{"compound": "Li2Pt3P", "space_group": "P4332", "method": "RPBE", "remark": "−0.27 eV on another face", "ΔE(*H) − ΔE(*OH) (GGA-RPBE) [eV]": 0.10}